TASK on r²SCAN geometries gives the (110) APB with an in-plane rigid-body translation in GaN [No. 216] (image separation of 30 Å) (remark: not checked against measurements; a shift away from the gap comes only from the repetition) a calculated decrease in band gap of 0.143 eV, a ΔE<sub>VBM</sub> (E<sub>VBM</sub> minus that of the perfect crystal) of 0.154 eV and an E<sub>CBM</sub> − E<sub>CBM</sub>(perfect crystal) of 0.011 eV. TASK on r²SCAN geometries gives the antiphase boundary on (110) in ZnS [F-43m] (after sliding sideways from the ideal structure, under 2% compressive biaxial strain in the plane, repeated every 31 Å) (remark: not checked against measurements) a calculated decrease in band gap of 2.471 eV, a ΔE<sub>VBM</sub> (E<sub>VBM</sub> minus that of the perfect crystal) of 1.098 eV and an E<sub>CBM</sub> − E<sub>CBM</sub>(perfect crystal) of -1.373 eV. TASK on r²SCAN geometries predicts that the coherent (111) twin boundary in Ge [No. 227] (image separation of 36 Å) (remark: not checked against measurements) has a calculated decrease in band gap of 0.040 eV, a ΔE<sub>VBM</sub> (E<sub>VBM</sub> minus that of the perfect crystal) of 0.019 eV and an E<sub>CBM</sub> − E<sub>CBM</sub>(perfect crystal) of -0.022 eV. DFT-r2SCAN gives the (110) APB with an in-plane rigid-body translation in ZnSe [No. 216] (after in-plane rigid-body translation from the ideal structure, repeat period 30 Å) (remark: not checked against measurements; a shift away from the gap comes only from the repetition) a calculated decrease in band gap of 0.052 eV, a ΔE<sub>VBM</sub> (E<sub>VBM</sub> minus that of the perfect crystal) of 0.093 eV and an E<sub>CBM</sub> − E<sub>CBM</sub>(perfect crystal) of 0.041 eV. DFT-r2SCAN predicts that the triple Shockley stacking fault (3SSF) (5,3) on (0001) in SiC [No. 186] (4H polytype, Zhdanov notation read towards the Si face, fault repeat distance 60 Å) (remark: not checked against measurements) has a calculated decrease in band gap of 0.562 eV, a ΔE<sub>VBM</sub> (E<sub>VBM</sub> minus that of the perfect crystal) of 0.039 eV and an E<sub>CBM</sub> − E<sub>CBM</sub>(perfect crystal) of -0.523 eV. TASK on r²SCAN geometries predicts that the (110) antiphase boundary in BAs [No. 216] (faults at 30 Å intervals, with lateral offset from the ideal structure, compressive in-plane strain of 2% along both axes) (remark: not checked against measurements) has a calculated decrease in band gap of 0.101 eV, a ΔE<sub>VBM</sub> (E<sub>VBM</sub> minus that of the perfect crystal) of 0.026 eV and an E<sub>CBM</sub> − E<sub>CBM</sub>(perfect crystal) of -0.074 eV. DFT-r2SCAN gives the intrinsic stacking fault on (111) in GaP [F-43m] (under 3% compressive strain along the plane's normal, counting the work against that constant stress, repeated every 52 Å) (remark: not checked against measurements; a shift away from the gap comes only from the repetition) a calculated decrease in band gap of 0.061 eV, a ΔE<sub>VBM</sub> (E<sub>VBM</sub> minus that of the perfect crystal) of -0.010 eV and an E<sub>CBM</sub> − E<sub>CBM</sub>(perfect crystal) of -0.071 eV. TASK on r²SCAN geometries predicts that the (0001) ESF in BeO [No. 186] (image separation of 50 Å) (remark: not checked against measurements) has a calculated decrease in band gap of 0.393 eV, a ΔE<sub>VBM</sub> (E<sub>VBM</sub> minus that of the perfect crystal) of 0.072 eV and an E<sub>CBM</sub> − E<sub>CBM</sub>(perfect crystal) of -0.321 eV. TASK on r²SCAN geometries predicts that the (111) ESF in C [No. 227] (image separation of 51 Å) (remark: not checked against measurements; a shift away from the gap comes only from the repetition) has a calculated decrease in band gap of 0.001 eV, a ΔE<sub>VBM</sub> (E<sub>VBM</sub> minus that of the perfect crystal) of 0.038 eV and an E<sub>CBM</sub> − E<sub>CBM</sub>(perfect crystal) of 0.037 eV. TASK on r²SCAN geometries predicts that the (110) antiphase boundary in AlN [No. 216] (after in-plane rigid-body translation from the ideal structure, repeat period 30 Å) (remark: not checked against measurements) has a calculated decrease in band gap of 3.694 eV, a ΔE<sub>VBM</sub> (E<sub>VBM</sub> minus that of the perfect crystal) of 2.839 eV and an E<sub>CBM</sub> − E<sub>CBM</sub>(perfect crystal) of -0.855 eV. DFT-r2SCAN gives the (0001) I1 intrinsic stacking fault in BN [No. 186] (image separation of 48 Å) (remark: not checked against measurements; a shift away from the gap comes only from the repetition) a calculated decrease in band gap of -0.049 eV, a ΔE<sub>VBM</sub> (E<sub>VBM</sub> minus that of the perfect crystal) of -0.003 eV and an E<sub>CBM</sub> − E<sub>CBM</sub>(perfect crystal) of 0.046 eV. TASK on r²SCAN geometries gives the (110) APB with an in-plane rigid-body translation in InAs [No. 216] (after in-plane rigid-body translation from the ideal structure, repeat period 30 Å) (remark: not checked against measurements; a shift away from the gap comes only from the repetition) a calculated decrease in band gap of 0.085 eV, a ΔE<sub>VBM</sub> (E<sub>VBM</sub> minus that of the perfect crystal) of 0.154 eV and an E<sub>CBM</sub> − E<sub>CBM</sub>(perfect crystal) of 0.068 eV. HSE06 on r²SCAN geometries gives the (110) antiphase boundary in AlSb [No. 216] (3% compressive strain normal to the plane, including the work done against the constant normal stress, periodic repeat of 30 Å) (remark: not checked against measurements) a calculated decrease in band gap of 0.297 eV, a ΔE<sub>VBM</sub> (E<sub>VBM</sub> minus that of the perfect crystal) of 0.239 eV, an E<sub>CBM</sub> − E<sub>CBM</sub>(perfect crystal) of -0.058 eV and a calculated reference band gap, defect-free bulk of 1.508 eV. DFT-r2SCAN gives the (111) ISF in AlAs [No. 216] (2% biaxial tensile strain in the plane, periodic repeat of 46 Å) (remark: not checked against measurements; a shift away from the gap comes only from the repetition) a calculated decrease in band gap of -0.028 eV, a ΔE<sub>VBM</sub> (E<sub>VBM</sub> minus that of the perfect crystal) of -0.002 eV and an E<sub>CBM</sub> − E<sub>CBM</sub>(perfect crystal) of 0.026 eV. HSE06 on r²SCAN geometries predicts that the (111) ISF in Si [No. 227] (stretched by 3% perpendicular to the plane, with the work term for that constant stress included, periodic images 45 Å apart) (remark: not checked against measurements; a shift away from the gap comes only from the repetition) has a calculated decrease in band gap of 0.022 eV, a ΔE<sub>VBM</sub> (E<sub>VBM</sub> minus that of the perfect crystal) of 0.059 eV and an E<sub>CBM</sub> − E<sub>CBM</sub>(perfect crystal) of 0.037 eV. HSE06 on r²SCAN geometries gives the (111) ISF in CdS [No. 216] (image separation of 47 Å) (remark: a shift away from the gap comes only from the repetition) a calculated decrease in band gap of -0.003 eV, a ΔE<sub>VBM</sub> (E<sub>VBM</sub> minus that of the perfect crystal) of 0.006 eV and an E<sub>CBM</sub> − E<sub>CBM</sub>(perfect crystal) of 0.010 eV.